Computed values

The (010) surface plane of Cr2O3 in Immm (7.7 Å film) was studied in SOGGA (remark: not the ground state), where its ionisation energy equals 3.91 eV.
The (11-20) surface plane of Co3PtPd in R3m (9.2 Å film) was studied in LDA, where its WF equals 4.93 eV.
Cl substituting for S in AgInGeS4 in I-4 (1 in 20) was studied in r2SCAN+D3(BJ)-ATM (remark: doubtful: it includes the strain energy of another functional's geometry), where its substitution energy equals 0.43 eV.
Al substituting for Pb (site 1 of 2) in KNaPb2Br6 in R3 (1 in 6) was studied in PBEsol+SOC (remark: doubtful: the moment doesn't fit the electron count, so bands are partly filled on this k-mesh), where its calculated maximum bandgap in the neighbourhood of the Fermi energy equals 1.623 eV and its calculated highest occupied to lowest unoccupied eigenvalue gap equals 0.000 eV.
Within AM05, substitutional barium on the strontium site (8-fold site) in Sr2B2S5 in P1 (1 in 8) (remark: doubtful: it includes the strain energy of another functional's geometry) is found to have a substitution energy of -0.08 eV.
Within r2SCAN+SOC, the (11-20) surface plane of MgCd3S3Se in P3m1 (10.4 Å film) (remark: doubtful: it includes the strain energy of another functional's geometry) is found to have an E_surf of 0.43 J/m^2.
Within DD-RSH-CAM+SOC, substitutional boron on the aluminum site in In3Ga3Al2P8 in P222 (1 in 4) is found to have a calculated maximum bandgap in the neighbourhood of the Fermi energy of 2.046 eV and a calculated highest occupied to lowest unoccupied eigenvalue gap of 2.046 eV.
Hf5Zr3C8 in P3m1 was studied in r²SCAN, where its mean density of states in a window of roughly ±0.4 eV centred on E_F equals 0.186 states/eV per atom.